Simulation summary

With r2SCAN molecular dynamics, we obtain for the recoil ejection of H from the surface of Ru(0001), with a full layer of H in fcc hollows (kick along the outward normal to the H atom, which has 3 H-Ru bonds to the surface and is outermost, 1.01 nm² cell at 0 K) (remark: not checked against measurements) an estimated outward kinetic energy Ek retained by the hydrogen atom after ejection by a recoil of 2.982 eV of 0.07 eV and an estimated outward kinetic energy Ek retained by the hydrogen atom after ejection by a recoil of 4.357 eV of 1.45 eV.
With r2SCAN molecular dynamics, we obtain for the recoil ejection of H from the surface of α-cristobalite SiO2(101) with 4.9 Si-CH3 per nm² (kick along the outward normal to the H atom, which has 1 H-C bond to the surface and is outermost, 1.63 nm² cell at 0 K) (remark: not checked against measurements) an estimated outward kinetic energy Ek retained by the hydrogen atom after ejection by a recoil of 5.198 eV of 0.05 eV, an estimated outward kinetic energy Ek retained by the hydrogen atom after ejection by a recoil of 5.484 eV of 0.26 eV and an estimated outward kinetic energy Ek retained by the hydrogen atom after ejection by a recoil of 7.065 eV of 1.91 eV.